Computed values

| compound | symmetry | case | theory | remark | result |
|---|---|---|---|---|---|
| ordered Hf0.5Zr0.5O2 | Cmmm | Hf-site Re | r2SCAN with HSE06 band edges | - | highest stable charge 3 e |
| cubic SrTiO3 | Pm-3m | Ti-site Al | r2SCAN with HSE06 band edges | a further charge may be stable; this method missed its lab check | highest stable charge 1 e; lowest stable charge -1 e |